At the r2SCAN level, cubic Cu (copper) (space group Fm-3m) ((111) equi-biaxial tensile straining with free Poisson relaxation perpendicular to the plane) shows a distance between the Cu-Cu neighbours that the load stretches most (at 0% biaxial strain) of 2.527 Å, a distance between the Cu-Cu neighbours that the load stretches most (at 0.8% biaxial strain) of 2.547 Å, a distance between the Cu-Cu neighbours that the load stretches most (at 2% biaxial strain) of 2.577 Å, a distance between the Cu-Cu neighbours that the load stretches most (at 4% biaxial strain) of 2.628 Å, a distance between the Cu-Cu neighbours that the load stretches most (at 6% biaxial strain) of 2.678 Å and a distance between the Cu-Cu neighbours that the load stretches most (at 8% biaxial strain) of 2.729 Å.